When a Ge vacancy near the SiO$_{2}$/relaxed Si$_{0.25}$Ge$_{0.75}$(001) interface (depth in Si$_{0.25}$Ge$_{0.75}$ = 4.7 Å relative to interface 2, first-shell neighbours 3×Ge, 1×Si) is calculated with HISS (remark: one site in one model; includes a wider rearrangement of the stack; not converged with the cell's size; the same calculation in HSE06 missed its lab check), the thermodynamic charge transition level ε(0/-1) referenced to the Si$_{0.25}$Ge$_{0.75}$ valence band maximum is 0.34 eV.